| Formula | Symmetry | Method | Remark | Calculated energy gap [eV] | observed |
|---|---|---|---|---|---|
| vanadium(III) sulfide | C2/c, monoclinic | HSE06 | - | 0.0 | - |
| Y3CoSi2 (yttrium cobalt silicide) | Pnma, orthorhombic | HSE06 | - | 0.0 | - |
| MgNb2Se4 (magnesium niobium selenide) | C2/m, monoclinic | HSE06 | - | 0.0 | - |
| Zn2HfCl8 (zinc hafnium chloride) | C2/m, monoclinic | HSE06 | - | 4.8 | - |
| intermetallic Ba2Ca12Ga7 | P-6, hexagonal | r2SCAN | - | 0.0 | - |
| Li2UNbO6 (lithium uranium niobium oxide) | P21/c, monoclinic | HSE06 | - | 3.3 | - |
| Rb2CrU3O12 (rubidium chromium uranium oxide) | R-3m, rhombohedral | HSE06 | - | 2.1 | - |
| Na4FeSbO6 | C2 | HSE06 | - | 3.7 | - |
| Ti4ZnGaN2 (titanium zinc gallium nitride) | P-6m2, hexagonal | r2SCAN | - | 0.0 | - |
| Li4MnPtO6 (lithium manganese platinum oxide) | C2, monoclinic | HSE06 | - | 3.1 | - |
| La2CdCoO6 (lanthanum cadmium cobalt oxide) | R-3, rhombohedral | HSE06 | - | 2.8 | - |
| Sr4CaB3N6 | Im-3m | r2SCAN | - | 0.0 | - |
| TlCu2F4 (thallium copper fluoride) | C2/c, monoclinic | HSE06 | - | 0.2 | - |
| CsNaWS4 (cesium sodium tungsten sulfide) | P21/m, monoclinic | HSE06 | - | 2.6 | - |
| YBaBS4 | P21/m, monoclinic | HSE06 | - | 2.8 | - |
| Ni2TaTe2S | P21/m, monoclinic | HSE06 | - | 0.0 | - |
| Ca2GeSe4 | Ama2, orthorhombic | HSE06 | - | 2.5 | - |
| GePS | Pnna, orthorhombic | r2SCAN+rVV10 | - | 1.9 | - |
| NiRa2Te3O12 | R-3m, rhombohedral | r2SCAN+U | - | 1.9 | - |
| intermetallic La4NiAg3 | Pmm2, orthorhombic | r2SCAN | - | 0.0 | - |
| Tl3BiNp2S6 (thallium bismuth neptunium sulfide) | C2/m, monoclinic | HSE06 | - | 1.4 | - |
| CeNi9Si2 | I41/amd | r2SCAN | - | 0.0 | - |
| Hg3TeSe2 | Cc, monoclinic | HSE06 | - | 0.0 | - |
| AgGaCr2O8·2H2O | P-1, triclinic | HSE06 | - | 2.7 | - |
| CsMnIn2Cl5 (cesium manganese indium chloride) | I4/mcm, tetragonal | HSE06 | - | 3.3 | - |
| CsTmMo2O8 | P-3m1 | HSE06 | 4f levels left out | 5.6 | - |
| CsSrTaO4 (cesium strontium tantalum oxide) | P21/m, monoclinic | HSE06 | - | 5.6 | - |
| VI2Br | C2/m, monoclinic | HSE06 | - | 1.4 | - |
| intermetallic TiMn2Pt8 | C2/m, monoclinic | r2SCAN | - | 0.0 | - |
| AcNiOsO6 (actinium nickel osmium oxide) | P312, trigonal | HSE06 | - | 1.3 | - |
| Li6FeCl8 | I4/mmm | GW (G₀W₀@HSE06) | - | 5.4 | - |
| Zn4InGaO7 (zinc indium gallium oxide) | P63/mmc, hexagonal | HSE06 | - | 2.8 | Zn4InGaO7 (amorphous): optical gap = 2.85 eV (298 K, nominal target composition, film Zn content differs, Tauc plot) |